DFT results

1. Pt$_{9}$RuW$_{2}$ (space group P4/mmm): PBEsol (remark: without LO-TO splitting) highest phonon wavenumber at q = 0 (without LO–TO splitting) 185 cm-1
2. YInN2 (space group C2/m): SevenNet-l3i5+D3(BJ) (machine-learned potential) (remark: without LO-TO splitting) highest phonon wavenumber at q = 0 (without LO–TO splitting) 541 cm-1
3. HgLi$_{2}$MgN$_{2}$ (space group R3m): PET-OMat-S (machine-learned potential) (remark: without LO-TO splitting) highest phonon wavenumber at q = 0 (without LO–TO splitting) 518 cm-1
4. Cd$_{2}$MgSSe$_{2}$ (space group Cmc2$_{1}$): PET-OMat-S (machine-learned potential) (remark: without LO-TO splitting) highest phonon wavenumber at q = 0 (without LO–TO splitting) 326 cm-1